one Pt adatom on freestanding perfect 1H-WSe2 monolayer with the in-plane lattice expanded by 2% biaxially was studied in HSE06+rVV10 on r2SCAN+rVV10 geometries (remark: the same calculation in r2SCAN+rVV10 missed its lab check; the top is a crossing of two electronic states), where its relative energy of the permeation transition state (reference: isolated atom) equals -0.93 eV.
The band of the bend of OH bonded to Hf and Si (one mode per cell) at the reacting site before the step O-HfBr3* + H2S → O-HfBr2(SH)* + HBr (earlier: HfBr4 binds at O-H and loses Br as HBr) on α-cristobalite SiO2(101) with 4.9 single silanols per nm² (1.6 nm² cell) was studied in HSE06-D3(BJ) (remark: such values missed their lab check in r2SCAN+rVV10), where its ω_harm equals 1131 cm-1.
Within transition-state theory on rev-vdW-DF2//r2SCAN+rVV10, the reaction SiH2Cl* → SiH2* + Cl* (decomposition of an adsorbed fragment; the group's Cl moves to a surface Si atom that is three or more bonds from its site, and its Si atom bonds to a surface Si atom that is two bonds from its site) at the two atoms of one dimer (Si-SiH2Cl and Si-Cl) on otherwise clean silicon(001)-2×1 with one phosphorus atom in the nearest like top site not bonded to the site (2.36 nm² cell) (remark: r2SCAN+rVV10 missed its lab check on barriers; a state with two lone dangling bonds may have a lower, spin-polarized form; may be too high, as neighbouring dimers tilt alike at a saddle; the reference surface relaxed to a lower form) is found to have a base-10 logarithm of the barrier-crossing rate constant in s⁻¹ at 400 °C of 7.4, a base-10 logarithm of the barrier-crossing rate constant in s⁻¹ at 600 °C of 8.4, a base-10 logarithm of the barrier-crossing rate constant in s⁻¹ at 800 °C of 9.0 and a base-10 logarithm of the barrier-crossing rate constant in s⁻¹ at 1000 °C of 9.5.
Within rev-vdW-DF2, RuCl2(CO)3 adsorbed on Ru(0001) precovered with 3.9 CH3 per nm² (1.02 nm² cell) (remark: it may split as it lands) is found to have a net adsorbate charge (Bader partitioning of the electron density) of -1.27 e, an adsorption-induced work function change of 1.20 eV and a highest harmonic vibrational frequency of the adsorbate of 2005 cm-1.
Within HSE06 ΔSCF on r2SCAN geometries, an O atom (neighbours Ga at 1.86 Å (which has 4 O), Ga at 2.04 Å (5 O), Zn at 2.14 Å (5 O), In at 2.41 Å (6 O); 2.33 Å from the defect) at an O vacancy (charge +2; the missing O was bonded to 2 Ga and 1 Zn; nearest metals Ga at 2.0 Å, Zn at 2.2 Å, Ga at 2.2 Å, Ga at 2.9 Å and Ga at 2.9 Å) in amorphous In-Ga-Zn oxide (In:Ga:Zn = 1:3:2) (remark: not checked against measurements; a learned potential made the glass; without the cell's charged background, about 0.2 eV higher per unit of positive charge) is found to have an O 1s core-level binding energy shift relative to the O average in the defect-free film of 0.51 eV.
An O atom (neighbours Ga at 1.88 Å (which has 4 O), In at 2.09 Å (6 O), In at 2.21 Å (4 O); 2.35 Å from the defect) at an O vacancy with one H 2.1 Å away (charge -1; as H on metal; the missing O was bonded to 1 In and 2 Ga; the metals nearest to the vacant site are Ga at 1.4 Å, In at 1.7 Å, Ga at 2.5 Å, Ga at 3.4 Å and Ga at 3.4 Å) in amorphous In-Ga mixed oxide with a molar In-to-Ga ratio of 1:1 was studied in LAK ΔSCF on r2SCAN geometries (remark: not checked against measurements; a learned potential made the glass; the structure isn't a minimum in HSE06; metals trap two of the electrons, and in HSE06 such forms are almost never as stable as charge +1; without the cell's charged background, about 0.2 eV higher per unit of positive charge), where its O 1s core-level binding energy shift relative to the O average in the defect-free film equals -0.93 eV.
A vacancy of Si next to interstitial H in zinc-blende SiGe (F-43m) (an ordered alloy, net spin 2 μB at charge -1 and 1 μB at charge -2) was studied in DD-r2SCAN (remark: the spin is unsure; such barriers missed their lab check, and real ones can be far lower), where its ΔE_b for e⁻ capture (Marcus), initial charge state -1 equals 0.01 eV and its Marcus barrier for hole capture in charge state -2 equals 0.83 eV.
Within ωB97M-V/SMD//B3LYP-D4, the aqueous cleavage of the Si-Br bond of SiH(SiH3)2-Br (a cluster model of silicon after a halogen's etch) by water (helped by HF) (3 further explicit waters, etchant at 1 mol/L, associative path) (remark: this method missed its lab check; counts from a minimum that may not be reached; rough, as its top isn't a saddle) is found to have an overall free-energy barrier ΔG‡ (25 °C, largest climb from the reactants or any earlier minimum, even an off-pathway one) of 38.0 kJ mol⁻¹ and a log10 of the Eyring rate constant per bond (s⁻¹) at 25 °C and 1 M etchant of 6.1.
An O atom (bonded to 1 Si at 1.70 Å, 2 Hf at 2.19 to 2.28 Å and 1 Zr at 2.33 Å; bonded to the added Si; 4.4 Å into the orthorhombic Hf0.5Zr0.5O2 from the electrode's outer plane that the polarization points towards) at Si on Zr's site (3.5 Å into the orthorhombic Hf0.5Zr0.5O2 from the electrode's outer plane that the polarization points towards) in a stack of orthorhombic-phase Hf0.5Zr0.5O2 layer contacted on both sides by W(001), with oxygen added at 6.0 atoms nm⁻² was studied in r2SCAN ΔSCF (remark: atoms' shifts narrowly missed their lab check; one small model of the interface; the stack has a lower, rebuilt form; atoms move off their sites; the shift's zero is unsure by a few tenths of an eV), where its O 1s core-level binding-energy shift relative to the mean line 3 to 5.5 Å from the metal in the defect-free orthorhombic Hf0.5Zr0.5O2 equals 1.80 eV.
Within DFT-HSE06, Cl on O's site next to Cl on O's site in alpha-Al2O3 (R-3c) (in its lowest form at each charge) (remark: not checked against measurements) is found to have a (2+/0) thermodynamic transition level above the valence band edge of 7.10 eV, a shift per unit pressure of the (+2/0) defect level measured from the valence band edge, E_T − E_V of 21 meV/GPa and a pressure coefficient of the depth of the (+2/0) charge transition level below the conduction band edge of 30 meV/GPa.
Within PBEsol ΔSCF on r2SCAN+rVV10 geometries, an F atom (in F5W; bonded to W; F-W 1.86 Å) of reacted WF6 (split into F5W (on Ga and O) and F (on Ga)) on beta-Ga2O3 (010) (clean surface) (coverage 0.73 per nm²) (remark: its lab check passed, but had no case like this; the surface is metastable, as it has a lower form; other products may be lower; less sure, as electrons probably drifted into a level that the hole pulls down) is found to have an E_B(F 1s) (adsorbate-free surface E_vac = 0, calibrated to one experimental line) of 690.65 eV.
Within r2SCAN+rVV10, an antiparallel bilayer of MgBr2 on SnSe2 with its upper layer shifted 1/6 of the cell's long diagonal from AbC CbA stacking (sites lettered from the bottom, anions in capitals, strained to a common lattice, AbC AcB is at 1/3) (remark: not checked against measurements) is found to have a total energy relative to the AbC AcB stacking of 36.93 meV per unit cell, a distance from the top atomic plane of the lower layer to the bottom atomic plane of the upper layer of 3.646 Å and a ΔV (top vacuum − bottom vacuum) of 69.0 mV.
Within harmonic transition-state theory on r2SCAN+rVV10//rev-vdW-DF2, the reaction Si2Cl6* → SiCl2SiCl3* + Cl* on Si-terminated CoSi2(111) precovered with 5.4 CH2CHCH2 per nm² (1.12 nm² cell) (remark: the same calculation in rev-vdW-DF2 missed its lab check on clean surfaces' barriers; the surface itself rearranges; the barrier may be too high, as the path starts above the reactants' lowest state; the layer rearranges into a higher form than its reference, and a lower one may exist; the barrier may be too low, as DFT didn't follow the whole path; may be too fast, as any rise to the separated fragments isn't counted) is found to have a log10 of the forward rate coefficient in s⁻¹ at 200 °C of -4.1, a log10 of the forward rate coefficient in s⁻¹ at 300 °C of -1.1 and a log10 of the forward rate coefficient in s⁻¹ at 400 °C of 1.0.
Within LAK on r2SCAN geometries, an O atom (bonded to 3 In; 3.25 Å from the defect) at an O vacancy (charge 0; the missing O was bonded to 3 In and 1 Zn; nearest metals In at 1.8 Å, In at 2.1 Å, Zn at 2.4 Å, In at 2.4 Å and Ga at 2.9 Å) in amorphous 3:1:1 indium-gallium-zinc oxide (remark: such values missed their lab check; a learned potential made the glass) is found to have a ¹⁷O quadrupole coupling C_Q (eQV_zz/h) of 3.51 MHz.
Boron on a lattice site neighboring interstitial carbon in cubic diamond (carbon) (in its lowest form at each charge) was studied in DFT-r2SCAN, where its relaxation volume in charge state +1 with the Fermi level at the valence band maximum equals 11.2 Å^3, its relaxation volume of the defect with charge +1, electron chemical potential at the CBM equals 12.0 Å^3, its lower bound over defect orientations of the formation energy change per unit tensile biaxial strain in the (001) plane, charge +1, Fermi level at VBM equals -680 meV/%, its maximum dE_f/dε over defect orientations for biaxial tensile strain in the (001) plane, q = +1, E_F at the VBM equals -328 meV/%, its strain derivative of the defect formation energy for uniaxial stress along [110] (tensile strain positive), charge state +1, E_F at the VBM, minimum over defect orientations equals -336 meV/% and its upper limit over orientations of the formation energy vs. tensile strain slope, uniaxial stress along [110], charge +1, Fermi energy at the valence band edge equals -111 meV/%.
NaCl-type Al0.67Sc0.33N with 2.08% Zn and 2.08% Si substitution on the cation sublattice (stress-free, one quasi-random Al30Sc16SiZnN48 cell) was studied in r2SCAN+rVV10, where its ECN(Al) equals 5.8, its mean bond distance of Al to its bonded neighbours equals 2.067 Å, its ECN(Sc) equals 5.9, its mean bond distance of Sc to its bonded neighbours equals 2.162 Å, its ECN(Zn) equals 5.8 and its mean bond distance of Zn to its bonded neighbours equals 2.165 Å.